DFT results

We ran r2SCAN on the (211) LuCu2O4 surface in #88 (outermost layer LuO2, subsurface Cu3O2) and found that its vacuum work function is 5.04 eV.
When the (0001) In2HfF6 surface in #164 (outermost layer In, subsurface 3 F) is calculated with r2SCAN+rVV10, the out-of-plane displacement of outer indium atoms (positive away from the slab centre) is 0.00 Å.
We ran HSE06 on the (110) Hg2BeTe3 surface in #36 (outermost layer Te, subsurface Hg, from the bulk band edges) and found that its EA is 3.98 eV.
When C migration by the vacancy mechanism in MgO in Fm-3m (rock-salt, on O's site, paired with a vacancy of O, charge 0, unpaired electrons: 2) is calculated with HSE06 (remark: If the spin changes on the way, to 0 unpaired electrons, the barrier in r2SCAN could be as low as 3.45 eV; If the spin changes on the way, to 0 unpaired electrons, the barrier in HSE06 could be as low as 3.22 eV), the energy barrier for three-dimensional migration is 3.92 eV and the highest saddle-point energy for solute jumps is 3.18 eV.
We ran r2SCAN with HSE06 band edges on C_O in Li2O2 in #189 (Wyck. 4h, x/a = 1/3, y/b = 2/3, z/c = 0.19) (remark: further charges may be stable) and found that its charge-state transition level (1-/2-) referenced to the VBM is 2.26 eV and its charge-state transition level (1-/2-) under the CBM is 1.97 eV.
We ran r2SCAN on the (111) Y6In2O surface in #225 (outermost layer Y3In, subsurface Y3In) and found that its vacuum work function is 3.41 eV.
When the (010) Mn2GeS4 surface in #62 (outermost layer MnGeS2, subsurface S, from the bulk band edges) is calculated with HSE06, the IP is 5.86 eV.
When RhGeTe3 in R-3 is calculated with r2SCAN+rVV10, the calculated smallest same-k valence-to-conduction gap with SOC is 0.68 eV.
When Cu on Na's site in NaCuZrS3 in Cmcm (in the growth that favours it most) is calculated with r2SCAN with HSE06 band edges, the E_f(q = 0, EF = E_VBM) is 0.17 eV.
When neutral V_Li in lithium niobite (LiNbO2) (Li-rich limit) is calculated with r2SCAN, the unrelaxed formation energy E_f is 2.56 eV.
When Ga2SnI6 in #146 is calculated with r2SCAN+rVV10, the calculated monolayer energy gap is 2.59 eV, the calculated minimum vertical band gap of the free-standing layer is 2.81 eV and the calculated single-layer band gap including spin-orbit interaction is 2.39 eV.
When the (0001) WSeS surface in #187 (outermost layer S, subsurface W, from the bulk band edges) is calculated with r2SCAN+rVV10, the EA is 4.36 eV.
When the (10-10) InZr4N3 surface in #194 (outermost layer In (out of InZr2N2), subsurface 2 Zr (out of Zr4N2), 2 N (out of InZr2N2), InZr2 (out of InZr2N2), Zr2N2 (out of Zr4N2), Zr2N2 (out of InZr2N2) and InZr2N2) is calculated with r2SCAN, the mean tensile surface stress (τ11 + τ22)/2 is 3.5 N/m.
We ran HSE06 on the (211) filled skutterudite ThRu4P12 surface (outermost layer P, subsurface ThRu (out of ThRu2) and P, from the bulk band edges) and found that its IP is 4.22 eV.
When Li_Be in Cd4BeSe5 in #82 is calculated with HSE06 (remark: further charges may be stable), the charge-state transition level (1+/1-) referenced to the VBM is 0.15 eV and the charge-state transition level (1+/1-) under the CBM is 1.83 eV.
We ran r2SCAN on the (21-30) surface of hexagonal K2SiF6 in P63mc (ending in F over F, half a plane of F, half a plane of K, half a plane of F, F, KSi and F) and found that its energy of occupied surface states above the valence band maximum is 0.78 eV, its unoccupied surface-state depth (Ec − Ess) is 0.72 eV and its mean tensile surface stress (τ11 + τ22)/2 is -0.1 N/m.